Compound & Space group & System & Functional & Remark & Result \\
\hline
Ru & Fm$\bar{3}$m, No. 225 & Ru-site Be at the (111) ISF & r²SCAN (VASP) & - & beryllium Bader net charge at the nearest site to the fault plane 1.4 e; distance from Be on the site closest to the fault plane to its nearest Ru neighbor 2.634 angstrom; off-center displacement of Be at the site closest to the fault plane 0.04 angstrom; Bader charge on Be in the bulk-like region far from the fault 1.3 e; shortest Be–Ru bond length far from the fault 2.670 angstrom; distance of the Be atom from its ideal site in the bulk-like region far from the fault 0.00 angstrom \\
polar o-Hf$_{0.5}$Zr$_{0.5}$O$_{2}$ with 3.12% of the cations replaced by Mg and 1.56% of the O sites left vacant as compensation & - & (001) film with ε$_{xx}$ = ε$_{yy}$ = +2% in the film plane, one quasirandom Zr$_{16}$Hf$_{15}$MgO$_{63}$ supercell, monodomain, index 1 for the long axis, index 3 for the polarization direction relative to fluorite & r²SCAN & not checked against measurements & d33,f (clamped film, out-of-plane) -5.52 pm/V \\
reaction 15 CuAl2(s) + Al(CH3CH(CH2)CH3)3(g) → 4 Al4C3(s) + 15 CuAl(s) + 27/2 H2(g) & - & - & optB88-vdW//rev-vdW-DF2 & this method missed its lab check, putting depositions too far uphill & ΔE$_{el}$ for the reaction -2.21 eV; free energy of reaction, ΔG$_{r}$, at 200 °C and a partial pressure of 1 bar for each gas -11.07 eV; free energy of reaction, ΔG$_{r}$, at 300 °C and a partial pressure of 1 bar for each gas -12.28 eV; free energy of reaction, ΔG$_{r}$, at 400 °C and a partial pressure of 1 bar for each gas -13.52 eV \\
amorphous Si3N4 with 4.3 NH2 and 4.3 NH per nm² versus amorphous SiO2 with 4.1 OH per nm² & - & initial uptake of dichlorobis(cyclopentadienyl)hafnium with no inhibitor, precursor at 10 Pa & transition-state theory on ωB97M-V//r²SCAN+rVV10 (no better than guessing on published processes) & r2SCAN+rVV10 missed its lab check on sticking probabilities; first steps on ideal surfaces, not a film's selectivity; one patch of a glass that a learned potential made; the limits are for a further step that takes 1 s or no time; the reference surface relaxed to a lower form; the slab has a lower form; this approach missed its lab check on selectivity; uptake on SiO2 may be too low & lower limit of log10 of the uptake rate on Si$_{3}$N$_{4}$ over that on SiO$_{2}$ at 150 °C -6.9; upper limit of log10 of the uptake rate on Si$_{3}$N$_{4}$ over that on SiO$_{2}$ at 150 °C -4.7 \\
scission of surface-bound CNC(CH2)NC into surface-bound CH2CNC and CN on Ni(111) & - & - & optB88-vdW//rev-vdW-DF2 & not checked against measurements & Δ$_{r}$E for separately adsorbed species 0.84 eV \\
the aqueous cleavage of the Si-O bond of Si(OH)2-O in the ring Si(OH)2O(Si(OH)2O) (a cluster model of strained SiO2) by H3PO4 & - & 3 further explicit waters, etchant at 1 mol/L, an alternative to the lowest path found, associative path & ωB97M-V/SMD//B3LYP-D4 & this method missed its lab check; a structure keeps a stray imaginary mode & ΔG‡(25 °C, largest rise from reactants or any earlier minimum) 20.6 kJ mol⁻¹ \\
a-InGaZnO$_{4}$ & - & Zn atom (bonded to 4 O; 3.55 Å from the defect) at an O vacancy (charge 0; the missing O was bonded to 3 In and 1 Zn; nearest metals Zn at 1.6 Å, In at 2.0 Å, In at 2.3 Å, In at 2.5 Å and Zn at 3.0 Å) & r²SCAN & such values missed their lab check; a learned potential made the glass & ⁶⁷Zn NMR quadrupolar coupling parameter C_Q -12.9 MHz; η$_{Q}$ 0.45 \\
H interstitial in a stack of amorphous HfO$_{2}$ between two TiN(001) electrodes & - & 3.2 Å into the electrode, measured from interface 1, 8.6×10¹³/cm² & GGA-PBEsol & one site in one model & net Bader charge of the H atom -0.34 e \\